formula & symmetry & functional & result \\
\hline
Na3LiTi2O6 & C2/m & r2SCAN & electron DOS effective mass 3.5 mₑ; CB effective density of states at 300 K 1.6e+20 cm^-3; energy separation between the two lowest conduction bands 0.06 eV; hole eff. mass 2.2 mₑ; density of states effective mass of holes 4.6 mₑ; N_v at 300 K 2.4e+20 cm^-3 \\
Mn2IrS4 & P4122 & r2SCAN & electron DOS effective mass 2.3 mₑ; CB effective density of states at 300 K 8.9e+19 cm^-3; energy offset of the next same-spin conduction band 0.00 eV; hole eff. mass 5.2 mₑ; density of states effective mass of holes 8.2 mₑ; N_v at 300 K 5.9e+20 cm^-3 \\